{"compound": "orthorhombic AgI3O8", "space_group": "Pnc2, No. 30", "system": "Cl_O defect, equilibrated with the material's decomposition phases, lattice site 4c (0.08, 0.25, 0.41)", "method": "r²SCAN with HSE06 band edges", "E_form at the VBM (q = +1) [eV]": 0.25, "E_form at the VBM (q = 0) [eV]": 2.31, "E_form at the VBM (q = -1) [eV]": 4.12}
{"compound": "SrSnTeO6", "space_group": "P312", "system": "Te vacancy", "method": "r²SCAN with HSE06 band edges", "unpaired-spin count for q = -3": 1}
{"compound": "orthorhombic LaSeCl", "space_group": "Pnma, No. 62", "system": "(001) face, terminated by Se over La", "method": "r²SCAN+rVV10", "γ_surf [J/m2]": 0.74}
{"compound": "monoclinic Ge3SeS2", "space_group": "P21/m, No. 11", "system": "H_i defect, at the allowed chemical potentials that minimize its formation energy", "method": "r²SCAN+rVV10 with HSE06 band edges", "formation energy ΔEf with the Fermi level at the center of the bandgap [eV]": 1.42}
{"compound": "tetragonal MnCu3", "space_group": "I4/mmm, No. 139", "system": "(112) face, terminated by MnCu3 over MnCu3", "method": "r²SCAN", "γ_surf [J/m2]": 1.58}
{"compound": "NiMn0.25Rh0.75F6", "space_group": "R-3, No. 148", "system": "statistically disordered mixed crystal", "method": "r²SCAN+U", "mean magnitude of ms(Ni) inside atomic spheres [μ_B]": 1.75, "mean magnitude of ms(Rh) inside atomic spheres [μ_B]": 0.59, "mean magnitude of ms(Mn) inside atomic spheres [μ_B]": 2.57, "mean magnitude of ms(F) inside atomic spheres [μ_B]": 0.06}
{"compound": "rhombohedral ordered Mg0.2Cd0.8Te", "space_group": "R3m, No. 160", "system": "Te_Cd defect, 3a position with (x, y, z) = (0, 0, 0.4)", "method": "r²SCAN+rVV10 with HSE06 band edges", "remark": "further charges may be stable", "spectral width of the emission at T = 300 K (h⁺ capture, initial q = -2) [eV]": 0.34}
{"compound": "double perovskite La2NiTiO6", "system": "Va_La^× defect, La-rich conditions", "method": "r²SCAN+U", "defect formation enthalpy ΔHf [eV]": 11.75}
{"compound": "ZrRh2Pt", "space_group": "P4/mmm", "system": "(001) surface, ending in half a plane of Rh over ZrPt", "method": "r²SCAN", "γ_surf [J/m2]": 2.64}
{"compound": "CaF2", "space_group": "Fm-3m", "system": "Ca vacancy", "method": "HSE06", "ZPL energy for electron capture by the -1 charge state [eV]": 7.56, "E_rel (e⁻ capture at q = -1) [eV]": 3.59, "average vibrational quantum for electron capture by a centre of charge -1 [meV]": 52, "lower bound on the Huang–Rhys factor S for electron capture in charge state -1": 68.8, "classical electron capture barrier ΔEb (initial charge -1) [eV]": 1.10, "photoluminescence peak energy for radiative recombination of a conduction-band electron with the defect in charge state -1 [eV]": 3.97}
{"compound": "monoclinic GeIr2Se5", "space_group": "P2/m, No. 10", "method": "r²SCAN+rVV10", "χ (monolayer) [eV]": 5.17, "layer thickness between outermost atomic planes [angstrom]": 11.05, "repeat distance per layer in the bulk [angstrom]": 12.03, "shortest interlayer contact distance d_min [angstrom]": 3.72}
{"compound": "triclinic Cs4Re6(CN)4S9", "space_group": "P-1, No. 2", "system": "(01-1) face, terminated by N over N and Cs", "method": "r²SCAN+rVV10", "γ_surf [J/m2]": 0.18}